Simulation summary

Compound & Symmetry & System & expt. & Functional & Remark & Result \\
\hline
Y4MgS2 & Cmcm & - & - & PBEsol & - & density 4.27 g/cm³; energy above competing phases 34 meV/atom; states at Fermi level 0.81 per eV per atom \\
Sn$_{4}$Pd$_{6}$La & P$\bar{6}$m2 & - & - & r2SCAN & - & net magnetic moment 0.0 μB/atom \\
Cu$_{2}$Pt$_{3}$Ba & P6/mmm & (21$\bar{3}$0)-oriented surface & - & r2SCAN & - & work function 3.5 eV \\
Ni$_{2}$Te$_{4}$Br & C2/m & - & - & r2SCAN+rVV10 & - & net magnetic moment 0.0 μB/atom \\
Hf$_{2}$Si & I4/mcm & - & density 11.7 g/cm³ (tetragonal, calculated from lattice constants) & PBEsol & - & density 11.73 g/cm³; energy above competing phases -67 meV/atom; states at Fermi level 0.43 per eV per atom \\
Ce2Mn2Co15 & R-3m & - & - & r2SCAN & - & bulk modulus 151 GPa \\
AgO & P2$_{1}$/c & - & - & the study of doping limits (r2SCAN, against HSE06's band edges) & - & p-type doping limit above the valence-band top -0.21 eV \\
Pt$_{2}$Rb$_{2}$Ge & R$\bar{3}$m & - & - & optB86b-vdW & - & net magnetic moment 0.0 μB/atom \\
TiZr$_{7}$Ba$_{8}$O$_{24}$ & Pm$\bar{3}$m & - & - & PBEsol, harmonic & - & lowest optical phonon at Γ (negative if imaginary) by PBEsol -71 cm⁻¹; highest phonon at Γ without the LO shift by PBEsol 812 cm⁻¹; lowest phonon among the waves that double the cell (negative if imaginary) by PBEsol -63 cm⁻¹; most imaginary phonon (negative, or 0 if there is none) by PBEsol -71 cm⁻¹; top of the phonon spectrum by PBEsol 812 cm⁻¹ \\
ordered Sb$_{2}$Se$_{0.75}$S$_{2.25}$ & P$\bar{1}$ & Li at an interstitial site (Li$_\text{i}$) & - & r2SCAN+rVV10, against HSE06's band edges & - & defect's donor level, below the conduction-band bottom 0.30 eV; defect's acceptor level, above the valence-band top 1.38 eV; defect's deepest level, from the nearer band edge 0.30 eV \\
Co2N & P4/mmm & - & - & r2SCAN & - & bulk modulus 205 GPa \\
Cu$_{2}$SrGeS$_{4}$ & P3$_{2}$21 & (0001)-oriented surface & - & r2SCAN+rVV10 & - & surface energy 0.7 J/m2 \\
walstromite (Ca$_{2}$BaSi$_{3}$O$_{9}$) & - & neutral Ca vacancy defect (Vac$_\text{Ca}$), in the calcium-rich limit & - & r2SCAN & - & formation energy 10.9 eV \\
TmCuGa & Pnma & - & - & r2SCAN & 4f levels left out & computed band gap 0.0 eV \\
HgMgSi$_{2}$P$_{4}$ & I$\bar{4}$ & - & - & HSE06 & - & computed least direct gap 2.19 eV; computed band gap with spin-orbit coupling 2.17 eV \\
CaSiP$_{2}$ & P4$_{1}$2$_{1}$2 & - & - & a learned potential, harmonic, on a structure that the potential relaxed and DFT didn't & - & lowest optical phonon at Γ (negative if imaginary) by a learned potential 39 cm⁻¹; highest phonon at Γ without the LO shift by a learned potential 531 cm⁻¹; lowest phonon among the waves that double the cell (negative if imaginary) by a learned potential 23 cm⁻¹; most imaginary phonon (negative, or 0 if there is none) by a learned potential 0 cm⁻¹; top of the phonon spectrum by a learned potential 533 cm⁻¹; mean phonon frequency by a learned potential 266 cm⁻¹ \\
BiYO$_{3}$ & R3c & - & - & HSE06 & - & electronic permittivity 4.28; lowest optical vibration at Γ 69 cm⁻¹; highest vibration at Γ, with the longitudinal shift 631 cm⁻¹ \\
SnZnDy & P6$_{3}$/mmc & - & - & r2SCAN & - & density 8.39 g/cm³; energy above competing phases -65 meV/atom; states at Fermi level 0.15 per eV per atom \\
Nb$_{2}$Si & I4/mcm & (211)-oriented surface & - & r2SCAN & - & work function 4.3 eV \\
PrHfSbO6 & P312 & - & - & r2SCAN & - & formation energy -2.9 eV/atom \\
SnInLi$_{5}$ & R3m & (11$\bar{2}$0)-oriented surface & - & r2SCAN & - & work function 3.6 eV \\
CdSrGeS$_{4}$ & Ama2 & - & - & r2SCAN & - & formation energy -1.2 eV/atom \\
TiGe$_{2}$O$_{6}$ & C2/c & - & - & HSE06 & - & computed least direct gap 5.20 eV; computed band gap with spin-orbit coupling 5.13 eV \\
Li4Sc2O5 & R3m & - & - & r2SCAN & - & shear modulus 57 GPa; Young's modulus 145 GPa \\
Hf2Ni3Si4 & Cmce & (101) surface, no spin & - & r2SCAN & - & work function 4.5 eV \\
cubic SrZrO3 & Pm-3m & - & - & DD-RSH-CAM with spin-orbit coupling & - & computed excess of the least direct gap over the band gap by DD-RSH-CAM 0.48 eV \\
Zn$_{2}$CaSb$_{2}$ & P$\bar{3}$m1 & (10$\bar{1}$2)-oriented surface & - & r2SCAN & - & surface energy 0.5 J/m2 \\
In$_{2}$Sr$_{4}$N & I4$_{1}$/amd & - & density 4.69 g/cm³ (tetragonal, calculated from X-ray cell) & r2SCAN+rVV10 & - & density 4.76 g/cm³; energy above competing phases -26 meV/atom; cohesive energy 3.22 eV/atom; states at Fermi level 0.43 per eV per atom \\
Ga4Sb3As & I-42m & (102) surface & - & r2SCAN & on (102), next to Ga and Sb & barrier to splitting gaseous H2 in r2SCAN 0.936 eV; energy of H2's fragments side by side in r2SCAN 0.15 eV; transition-state energy for splitting H2 in r2SCAN 0.94 eV \\
Na4FeO4 & P-1 & - & - & HSE06 & - & computed band gap 2.5 eV \\
Pd$_{3}$Ge & I4/mcm & (211)-oriented surface & - & RPBE & - & surface energy 1.1 J/m2 \\
NiCo$_{2}$Ge$_{2}$ & Pmma & - & - & r2SCAN & - & net magnetic moment 0.1 μB/atom \\